Calculated properties

Q: What does DFT-LDA give for 4L WS2 with the stacking sequence AbA-CaC-AcA-CaC (stacking written from the bottom layer up, anion sites capitalized) (remark: not checked against measurements)?
A: The VBM energy with the top-side vacuum level set to zero is -5.306 eV and the EC − E_vac,top is -4.321 eV.

Task: estimate the optB86b-vdW result for a 5-layer stack of MoS2 in AbA BcB AbA BaB CbC stacking (sites lettered from the bottom, anions in capitals) (remark: not checked against measurements).
Answer: VBM energy with the top-side vacuum level set to zero -5.428 eV and EC − E_vac,top -4.462 eV

Task: estimate the optB86b-vdW result for a 5-layer stack of BN in Ab Bc Ca Bc Cb stacking (stacking written from the bottom layer up, anion sites capitalized) (remark: not checked against measurements).
Answer: VBM energy with the top-side vacuum level set to zero -5.866 eV and EC − E_vac,top -1.730 eV

Q: What does HSE06 on r2SCAN+rVV10 geometries give for a 5-layer stack of WSe2 in AbA BaB CbC BcB CbC stacking (sites lettered from the bottom, anions in capitals) (remark: not checked against measurements)?
A: The Γ-point valence band edge referenced to the upper vacuum level is -5.226 eV, the contribution of layer 1 from the bottom to the valence band maximum is 10 %, the contribution of layer 2 from the bottom to the valence band maximum is 36 %, the contribution of layer 3 from the bottom to the valence band maximum is 34 %, the contribution of layer 4 from the bottom to the valence band maximum is 17 % and the contribution of layer 5 from the bottom to the valence band maximum is 3 %.